Simulation summary

formula & symmetry & theory & calculated energy gap [eV] \\
\hline
Be₂La₂O₅ & C2/c & HSE06 & 5.67 \\
Cl₃CuRb & C2/c & HSE06 & 2.71 \\
B₂CaRh₂ & Fddd & r2SCAN & 0.00 \\
CaFe6P4 & Amm2 & r2SCAN & 0.00 \\
Pb₂PdTl₅ & I4/m & PBEsol & 0.00 \\
TlOBr & R-3m & vdW-DF3-opt2 & 0.19 \\
ThSe2 & Pnma & HSE06 & 1.13 \\
PtSiSr & P6₃/mmc & PBE & 0.00 \\